Calculated properties

A15 Mo3Si [Pm-3n], Au substituting for Mo, 1 in 24; SOGGA; density of states within about 0.4 eV of the Fermi level 0.537 states/eV per atom
RuCo5 [P-3m1], Ir substituting for Co (site 4 of 5), 3.33% Ir; r2SCAN; density of states within about 0.4 eV of the Fermi level 0.871 states/eV per atom; spin polarisation near the Fermi level -50.34 %; net spin moment of the cell 52.1 μB; largest spin moment on one atom 1.921 μB
InCrO3 [R-3], neutral H interstitial, 40-atom cell; r2SCAN+rVV10; net spin moment of the cell 24.93 μB; largest spin moment on one atom 3.122 μB
MgO₆Si₂Sn [R3, #146], 2D sheet, 3 layers; rev-vdW-DF2 (remark: doubtful); electron affinity 1.6 eV
CsKZn2As2 [P-3m1]; r2SCAN; theoretical band gap 0.8 eV
HgPSb [P3m1, #156], bismuth incorporated on the antimony sublattice (BiSb), 1 in 9; PBEsol; density of states within about 0.4 eV of the Fermi level 0.324 states/eV per atom
AsGa₃InSb₃ [Pmm2, #25], neutral arsenic vacancy (VAs), 32-atom cell, from the pure elements; r2SCAN+rVV10+SOC (remark: doubtful: it includes the strain energy of another functional's geometry); formation energy 2.9 eV
Ag₃Al₃Cu [I4mm, #107]; r2SCAN; volume 15 Å³/atom
cubic palladium diselenide, sodium incorporated on the palladium sublattice (NaPd), 1 in 8; r2SCAN+SOC; substitution energy -1.1 eV
Hf2TiSi2 [P4/mbm]; SevenNet-0 (machine-learned potential); elastic constant C44 69.92 GPa; Poisson's ratio (Hill average) 0.326; longitudinal speed of sound in a polycrystal 5.007 km/s; transverse speed of sound in a polycrystal 2.545 km/s; elastic Debye temperature 328.1 K
FeB-type titanium monosilicide(110) surface [Pnma, #62], 6.3 Å film; PBEsol; density of states within about 0.2 eV of the Fermi level 0.788 states/eV per atom
As₂STe₂ [P1̄, #2]; r2SCAN+D3(BJ)-ATM; volume 29 Å³/atom
AlInSe₂ [C2/c, #15]; r2SCAN; lattice constant a 10.37 Å; lattice constant b 8.514 Å; lattice constant c 6.143 Å; density 4.546 g/cm³; mean distance to the nearest neighbour 2.567 Å; β of the conventional cell 126.1 °
Cs₂Cu₃F₁₂Hf [R3̄m, #166], neutral fluorine self-interstitial (Fᵢ), 36-atom cell; HSE06 (remark: not the ground state; doubtful: the result may have an error that comes from the set-up or the analysis); theoretical widest gap near the Fermi level 2.338 eV
RuV₁₁(001) surface [Immm, #71], 18.7 Å film; r2SCAN; work function 4.9 eV
CdZnS2 [Cm], neutral Cd vacancy (site 1 of 2), 32-atom cell; HISS; theoretical widest gap near the Fermi level 2.312 eV; theoretical gap between filled and empty levels 0.379 eV; net spin moment of the cell 2 μB; largest spin moment on one atom 0.537 μB